RbBaSrO6Br (#160), using the RbBaSrO6I cell parameters
functional: DFT-r2SCAN
remark: doubtful: two programs disagree under PBEsol
mean distance d_avg of the 6 nearest atoms from the Br site: 1.818 Å